Simulation summary

crystal	space group	case	functional	remark	result
AgI2Rb	I-4m2	neutral Ag self-interstitial (Ag_{i}), 36-atom cell	DFT-HSE06	doubtful	total spin moment per cell 1 Bohr magnetons
Ga4Ir2Sc3	-	(001) surface slab, about 14 Å thick (on the ordered crystal's own axes)	DFT-HSE06	-	workfunction 4.19 eV
CaMgPd2Si2	P-3m1	-	r²SCAN+D3(BJ)+SOC	-	near-Fermi-level density of states (DOS, window half-width ≈ 0.4 eV) 0.384 states/eV per atom
As2Ni3Sb2(010) surface	P21/c	6.4 Å film	DFT-r2SCAN	-	average distance from each atom to its closest neighbor 2.365 Å; slab thickness d between the centres of the outermost atoms 5.229 Å; minimum atomic pair distance r_min 2.281 Å
Ru	-	substitutional vanadium, 4.17% V	DFT-HSE06	-	near-Fermi-level density of states (DOS, window half-width ≈ 0.4 eV) 0.621 states/eV per atom
AgMg4Rh	P4/mmm	Zn-for-Ag substitution (Zn_{Ag}), 1 in 4	PET-OMat-S (machine-learned potential)	-	energy of substitution 0.34 eV
TaAu	P4/mmm	(101) surface, 11.8 Å film	DFT-r2SCAN	-	workfunction 4.68 eV
Ag3AuCa2Ge2S8	P2	-	sX-LDA	-	computed Eg 1.44 eV
Fe5Ga7Sc	Cm	neutral Sc antisite on the Ga site (Sc_{Ga}) (next to 5 Fe, 5 Ga and 2 Sc), 26-atom cell	DFT-HSE06	-	near-Fermi-level density of states (DOS, window half-width ≈ 0.4 eV) 0.306 states/eV per atom; spin polarization P close to the Fermi level -17.60 %; total spin moment per cell 24.28 Bohr magnetons; maximum spin magnetic moment on a single atom 2.968 Bohr magnetons
Cs2ZnSnTe4	I-42m	-	PET-MAD-S 1.6 (machine-learned potential)	-	elastic stiffness coefficient c44 9.08 GPa; Poisson's ratio (Voigt–Reuss–Hill average) 0.262; aggregate compressional wave velocity VP 2.489 km/s; S-wave velocity of the polycrystalline material 1.413 km/s; Debye characteristic temperature from elastic data 138.3 K
CaLi4Sc3	Cmmm	-	PET-OMAD-S (machine-learned potential)	-	VRH shear modulus G 14.00 GPa; Young's modulus (Voigt–Reuss–Hill average) 36.24 GPa; maximum zone-centre phonon frequency ω_max of the modelled cell 347.3 1/cm; Poisson's ratio (Voigt–Reuss–Hill average) 0.295; aggregate compressional wave velocity VP 5.051 km/s; S-wave velocity of the polycrystalline material 2.725 km/s
Au3Ga4IrLa2	P-4m2	neutral Au antisite on the Ga site (Au_{Ga}) (site 2 of 3), 30-atom cell	DFT-PBEsol	-	near-Fermi-level density of states (DOS, window half-width ≈ 0.4 eV) 0.582 states/eV per atom
Ag12Zn3Ga	P4/mmm	neutral Zn vacancy (site 2 of 2), 32-atom cell	DFT-r2SCAN	-	average outward displacement of the defect's nearest neighbors -0.019 Å; maximum host-atom displacement 0.076 Å
Br2Sn	P63/m	-	DFT-PBEsol	-	atomic volume 30.6 Å³/atom
Ag2BaF8Ti	P2/m	-	DFT-HSE06	-	computed largest eigenvalue gap in the neighborhood of the Fermi level 4.120 eV; computed energy of the lowest unoccupied state relative to the highest occupied state 4.120 eV
Au4PtY5	P4/mmm	-	MS-PBEl	doubtful: it includes the strain energy of another functional's geometry	formation energy -1.01 eV atom⁻¹
AsAu5Mg	P4/mmm	Zn-for-Au substitution (Zn_{Au}) (10-fold site), 1 in 20	DFT-r2SCAN	-	energy of substitution -0.23 eV
Au4Ga3Sn3	P3m1	-	PET-OMAD-S (machine-learned potential)	-	bulk modulus 82 GPa
AgAlY(10-10) surface	P-62m	6.2 Å film	DFT-PBEsol	-	workfunction 3.11 eV
CuInSe3Sr(001) surface	P21/m	17.0 Å film	HSE12	-	ionisation energy 5.74 eV
HgIn9Ti4	Pm	close pair	DFT-r2SCAN	doubtful: the reference from which the result counts may be unsound	pair interaction energy (negative = attractive) 0.031 eV
CuPtZn3	C2/c	Cd-for-Cu substitution (Cd_{Cu}), 1 in 6	DFT-r2SCAN	-	near-Fermi-level density of states (DOS, window half-width ≈ 0.4 eV) 0.268 states/eV per atom
B2Ba2MgS6(100) surface	C2/m	14.9 Å film	DFT (LDA)	-	computed Eg (direct) 1.494 eV
Co2Fe	P-3m1	-	DFT-PBEsol	-	near-Fermi-level density of states (DOS, window half-width ≈ 0.2 eV) 1.150 states/eV per atom; spin polarization P close to the Fermi level -76.49 %; maximum spin magnetic moment on a single atom 2.660 Bohr magnetons